DFT results

[r²SCAN] orthorhombic Co2GaSr (Pmmn): total magnetic moment per atom = 0.68 μB/atom